First-principles data

Compound & Symmetry & Method & Result \\
\hline
HfNbRu$_{2}$ & P4/mmm, No. 123 & DFT-r2SCAN & occupation n_5d per Hf atom 2.9; occupied Hf 5d band center relative to the Fermi level -3.50 eV; occupation n_4d per Nb atom 4.0; occupied Nb 4d band center relative to the Fermi level -3.42 eV; occupation n_4d per Ru atom 7.3; occupied Ru 4d band center relative to the Fermi level -3.39 eV \\
BaLaAuTe$_{2}$S & Cmcm, No. 63 & r2SCAN+rVV10 & occupation n_5p per Ba atom 6.0; barycentre of the filled part of the Ba 5p band referenced to the valence band edge E$_{v}$ -13.21 eV; occupation n_5d per La atom 1.9; occupation n_4f per La atom 0.2; barycentre of the filled part of the La 4f band referenced to the valence band edge E$_{v}$ -1.41 eV; occupation n_5d per Au atom 9.7 \\
CeRhAs & Pnma, No. 62 & DFT-r2SCAN & occupation n_4s per As atom 1.5; barycentre of the filled part of the As 4s band referenced to the valence band edge E$_{v}$ -11.31 eV; occupation n_4p per As atom 3.6; barycentre of the filled part of the As 4p band referenced to the valence band edge E$_{v}$ -3.37 eV \\
Mg5Pd2Au & Pbam & DFT-r2SCAN & occupation n_4d per Pd atom 9.7; occupied Pd 4d band center relative to the Fermi level -3.06 eV; occupation n_5d per Au atom 9.8; occupied Au 5d band center relative to the Fermi level -5.41 eV \\
BaY$_{3}$Ru & P6$_{3}$/mmc, No. 194 & DFT-r2SCAN & occupation n_5p per Ba atom 5.9; occupied Ba 5p band center relative to the Fermi level -14.06 eV; occupation n_4d per Y atom 2.0; occupied Y 4d band center relative to the Fermi level -1.41 eV; occupation n_4d per Ru atom 7.5; occupied Ru 4d band center relative to the Fermi level -2.26 eV \\
TlCu$_{6}$O$_{8}$I & Fm$\bar{3}$m, No. 225 & DFT-r2SCAN & occupation n_5p per I atom 5.6; occupied I 5p band center relative to the Fermi level -2.38 eV; occupation n_2p per O atom 5.0; occupied O 2p band center relative to the Fermi level -4.19 eV \\
In$_{2}$Te$_{2}$S & C2/m, No. 12 & r2SCAN+rVV10 & occupation n_5s per In atom 1.1; barycentre of the filled part of the In 5s band referenced to the valence band edge E$_{v}$ -5.61 eV; occupation n_5p per In atom 1.6; occupation n_5s per Te atom 1.7; barycentre of the filled part of the Te 5s band referenced to the valence band edge E$_{v}$ -10.34 eV; occupation n_5p per Te atom 4.3 \\
TlWH2Cl8 & P-1 & r2SCAN+U+rVV10 & occupation n_3p per Cl atom 5.3; barycentre of the filled part of the Cl 3p band referenced to the valence band edge E$_{v}$ -2.64 eV \\
MgAg$_{6}$Zn$_{3}$ & P2$_{1}$/m, No. 11 & DFT-r2SCAN & occupation n_4d per Ag atom 9.9; occupied Ag 4d band center relative to the Fermi level -5.22 eV; occupation n_3d per Zn atom 10; occupied Zn 3d band center relative to the Fermi level -7.78 eV \\
LiLaBi & P63/mmc & r2SCAN+rVV10 & occupation n_5d per La atom 2.3; occupied La 5d band center relative to the Fermi level -2.05 eV; occupation n_4f per La atom 0.1; occupied La 4f band center relative to the Fermi level -1.80 eV; occupation n_6s per Bi atom 1.6; occupied Bi 6s band center relative to the Fermi level -11.27 eV \\
LaInTeO$_{6}$ & P312, No. 149 & DFT-r2SCAN & occupation n_5d per La atom 1.0; barycentre of the filled part of the La 5d band referenced to the valence band edge E$_{v}$ -2.51 eV; occupation n_4f per La atom 0.2; barycentre of the filled part of the La 4f band referenced to the valence band edge E$_{v}$ -1.48 eV; occupation n_5s per In atom 0.5; barycentre of the filled part of the In 5s band referenced to the valence band edge E$_{v}$ -4.57 eV \\
CuCoCrO$_{4}$ & P4$_{1}$22, No. 91 & r2SCAN+U & occupation n_2p per O atom 5.1; barycentre of the filled part of the O 2p band referenced to the valence band edge E$_{v}$ -3.97 eV \\
ScRhCuZn & I$\bar{4}$m2, No. 119 & DFT-r2SCAN & occupation n_3d per Sc atom 2.0; occupied Sc 3d band center relative to the Fermi level -2.53 eV; occupation n_4d per Rh atom 8.6; occupied Rh 4d band center relative to the Fermi level -2.59 eV; occupation n_3d per Cu atom 9.7; occupied Cu 3d band center relative to the Fermi level -3.53 eV \\
Nd$_{5}$As$_{2}$O$_{10}$Cl & C2/m, No. 12 & DFT-r2SCAN & occupation n_2p per O atom 4.9; barycentre of the filled part of the O 2p band referenced to the valence band edge E$_{v}$ -2.42 eV; occupation n_3p per Cl atom 5.5; barycentre of the filled part of the Cl 3p band referenced to the valence band edge E$_{v}$ -2.22 eV \\
K$_{2}$BaHgF$_{6}$ & P2$_{1}$/c, No. 14 & DFT-r2SCAN & occupation n_2p per F atom 5.8; barycentre of the filled part of the F 2p band referenced to the valence band edge E$_{v}$ -1.82 eV \\
C$_{11}$H$_{15}$N$_{3}$O$_{4}$S & P$\bar{1}$, No. 2 & r2SCAN+rVV10 & occupation n_2p per C atom 2.9; barycentre of the filled part of the C 2p band referenced to the valence band edge E$_{v}$ -4.62 eV; occupation n_1s per H atom 0.7; barycentre of the filled part of the H 1s band referenced to the valence band edge E$_{v}$ -5.07 eV; occupation n_2p per O atom 4.6; barycentre of the filled part of the O 2p band referenced to the valence band edge E$_{v}$ -3.14 eV \\
FePd$_{5}$Au$_{4}$ & P4/mmm, No. 123 & DFT-r2SCAN & occupation n_3d per Fe atom 6.4; occupied Fe 3d band center relative to the Fermi level -3.88 eV; occupation n_4d per Pd atom 9.4; occupied Pd 4d band center relative to the Fermi level -2.43 eV; occupation n_5d per Au atom 9.7; occupied Au 5d band center relative to the Fermi level -3.97 eV \\
C$_{5}$H$_{4}$ClNO$_{2}$ & P2$_{1}$/c, No. 14 & r2SCAN+rVV10 & occupation n_2p per N atom 3.4; barycentre of the filled part of the N 2p band referenced to the valence band edge E$_{v}$ -6.91 eV; occupation n_3p per Cl atom 5.0; barycentre of the filled part of the Cl 3p band referenced to the valence band edge E$_{v}$ -4.31 eV \\
Sr$_{2}$AcPaSb$_{4}$ & P2/m, No. 10 & r2SCAN+rVV10 & occupation n_6d per Ac atom 2.1; occupation n_5f per Ac atom 0.4; barycentre of the filled part of the Ac 5f band referenced to the valence band edge E$_{v}$ -2.36 eV; occupation n_6d per Pa atom 2.9; occupation n_5f per Pa atom 1.6; barycentre of the filled part of the Pa 5f band referenced to the valence band edge E$_{v}$ -0.91 eV \\
Sc$_{3}$Te$_{4}$ & Cmmm, No. 65 & r2SCAN+rVV10 & occupation n_3d per Sc atom 1.8; occupied Sc 3d band center relative to the Fermi level -3.09 eV; occupation n_5s per Te atom 1.7; occupied Te 5s band center relative to the Fermi level -11.95 eV; occupation n_5p per Te atom 4.6; occupied Te 5p band center relative to the Fermi level -3.56 eV \\
SbO$_{2}$ (diantimony tetroxide) & Pnna, No. 52 & DFT-r2SCAN & occupation n_5s per Sb atom 1.1; barycentre of the filled part of the Sb 5s band referenced to the valence band edge E$_{v}$ -6.79 eV; occupation n_5p per Sb atom 1.2; barycentre of the filled part of the Sb 5p band referenced to the valence band edge E$_{v}$ -4.56 eV; occupation n_2p per O atom 5.1; barycentre of the filled part of the O 2p band referenced to the valence band edge E$_{v}$ -3.16 eV \\
C$_{11}$H$_{15}$N$_{3}$O$_{3}$ & P$\bar{1}$, No. 2 & r2SCAN+rVV10 & occupation n_2p per N atom 3.3; barycentre of the filled part of the N 2p band referenced to the valence band edge E$_{v}$ -4.46 eV \\
NaLiIn2I4 & P2/m & r2SCAN+rVV10 & occupation n_5s per In atom 1.9; barycentre of the filled part of the In 5s band referenced to the valence band edge E$_{v}$ -3.26 eV; occupation n_5p per In atom 1.0; occupation n_5p per I atom 5.4; barycentre of the filled part of the I 5p band referenced to the valence band edge E$_{v}$ -2.58 eV \\
Ca3TeS2 & Immm & r2SCAN+rVV10 & occupation n_5s per Te atom 1.8; barycentre of the filled part of the Te 5s band referenced to the valence band edge E$_{v}$ -10.17 eV; occupation n_5p per Te atom 5.4; barycentre of the filled part of the Te 5p band referenced to the valence band edge E$_{v}$ -1.66 eV; occupation n_3p per S atom 5.4; barycentre of the filled part of the S 3p band referenced to the valence band edge E$_{v}$ -2.22 eV \\
Hf$_{3}$Mn$_{3}$Ge$_{2}$Si & P$\bar{6}$2m, No. 189 & DFT-r2SCAN & occupation n_5d per Hf atom 3.2; occupied Hf 5d band center relative to the Fermi level -2.40 eV; occupation n_3d per Mn atom 5.7; occupied Mn 3d band center relative to the Fermi level -2.50 eV; occupation n_4s per Ge atom 1.3; occupied Ge 4s band center relative to the Fermi level -9.47 eV \\
V$_{2}$ZnGa & P4/mmm, No. 123 & DFT-r2SCAN & occupation n_3d per V atom 4.0; occupied V 3d band center relative to the Fermi level -1.84 eV; occupation n_3d per Zn atom 9.9; occupied Zn 3d band center relative to the Fermi level -7.72 eV; occupation n_4s per Ga atom 1.3; occupied Ga 4s band center relative to the Fermi level -7.45 eV \\
Ce$_{2}$Cu$_{2}$O$_{2}$TeSe & P4mm, No. 99 & DFT-r2SCAN & occupation n_2p per O atom 4.7; barycentre of the filled part of the O 2p band referenced to the valence band edge E$_{v}$ -4.87 eV; occupation n_5s per Te atom 1.7; barycentre of the filled part of the Te 5s band referenced to the valence band edge E$_{v}$ -12.48 eV; occupation n_5p per Te atom 4.7; barycentre of the filled part of the Te 5p band referenced to the valence band edge E$_{v}$ -3.95 eV \\
NiCu3 & C2/m & DFT-r2SCAN & occupation n_3d per Ni atom 9.0; occupied Ni 3d band center relative to the Fermi level -1.43 eV; occupation n_3d per Cu atom 9.8; occupied Cu 3d band center relative to the Fermi level -3.03 eV \\
YAgPd$_{6}$O$_{8}$ & Pm$\bar{3}$, No. 200 & DFT-r2SCAN & occupation n_2p per O atom 4.9; occupied O 2p band center relative to the Fermi level -4.91 eV \\
La$_{2}$MgPd$_{4}$Al$_{3}$ & P$\bar{4}$m2, No. 115 & DFT-r2SCAN & occupation n_3p per Al atom 2.2; occupied Al 3p band center relative to the Fermi level -2.55 eV \\
BaHoCuTe$_{3}$ & Cmcm, No. 63 & r2SCAN+rVV10 & occupation n_5p per Ba atom 6.0; barycentre of the filled part of the Ba 5p band referenced to the valence band edge E$_{v}$ -13.73 eV; occupation n_5d per Ho atom 2.0; occupation n_3d per Cu atom 9.8; barycentre of the filled part of the Cu 3d band referenced to the valence band edge E$_{v}$ -2.22 eV; occupation n_5s per Te atom 1.8 \\
Hf$_{5}$Rh$_{6}$Au & Immm, No. 71 & DFT-r2SCAN & occupation n_5d per Hf atom 2.8; occupied Hf 5d band center relative to the Fermi level -3.39 eV; occupation n_4d per Rh atom 8.3; occupied Rh 4d band center relative to the Fermi level -3.27 eV; occupation n_5d per Au atom 9.6; occupied Au 5d band center relative to the Fermi level -5.29 eV \\